DFT results

TiCd2Sn (space group #123) by DFT-PBEsol => bulk modulus B0 90 GPa
Be5CdTe6 (space group #157) by PET-OMAD-S (machine-learned potential) => bulk modulus B0 54 GPa
YNbO4 (space group #141) by DFT-PBEsol => bulk modulus B0 135 GPa
LaIrCuZn (space group #160) by DFT-PBEsol => bulk modulus B0 92 GPa
ordered ZnS0.6Te0.4 (space group #44) by DFT-PBEsol => bulk modulus B0 64 GPa
In3GaP2Sb2 (space group #5) by PET-OMat-S (machine-learned potential) => bulk modulus B0 48 GPa
NaBaTi2O6 (space group #123) by DFT-PBEsol => bulk modulus B0 169 GPa
LiCa3Ru2Ga6 (space group R3m) by DFT-PBEsol => bulk modulus B0 84 GPa
Pd8CuAu (space group Cmmm) by EAM (force field) => bulk modulus B0 182 GPa
MgBeSn2As4 (space group #82) by PET-OMAD-S (machine-learned potential) => bulk modulus B0 55 GPa
ordered MoGe0.5Si1.5 (space group #38) by SevenNet-l3i5 (machine-learned potential) => bulk modulus B0 200 GPa
BaMgAu2Al2 (space group #164) by MACE-MPA-0 (machine-learned potential) => bulk modulus B0 56 GPa
ScAuAg (space group #107) by PET-OMat-S (machine-learned potential) => bulk modulus B0 101 GPa
RuCo2Ga3 (space group #123) by DFT-PBEsol => bulk modulus B0 208 GPa
Ti2Ru3Bi2 (space group R3m) by DFT-PBEsol => bulk modulus B0 173 GPa
Ba3SrPt2I2 (space group Pm) by DFT-PBEsol => bulk modulus B0 31 GPa
SrTlO6I (space group #149) by DFT-PBEsol => bulk modulus B0 81 GPa
ScGe2NbO6 (space group Amm2) by DFT-r2SCAN => bulk modulus B0 92 GPa
La2PdSi3 (space group #25) by DFT-PBEsol => bulk modulus B0 97 GPa
Mg2Sc2Zr (space group #139) by SevenNet-l3i5 (machine-learned potential) (remark: doubtful: it relaxed to a cell whose proportions differ from the given one's by over 8%) => bulk modulus B0 46 GPa
Mg3NiSc4 (space group #229) by DFT-PBEsol => bulk modulus B0 62 GPa
CaB2GeO6 (space group #148) by DFT-r2SCAN => bulk modulus B0 143 GPa
MgBeSbH (space group #156) by MACE-MPA-0 (machine-learned potential) => bulk modulus B0 54 GPa
CsScSTe (space group R3m) by DFT-PBEsol => bulk modulus B0 41 GPa